{"formula": "ordered Hf0.75Ti0.25Ir", "sg": "No. 44", "case": "under biaxial strain of -1.5% in the (100) plane", "xc": "r²SCAN", "remark": "without LO-TO splitting", "top optical phonon [cm-1]": 240}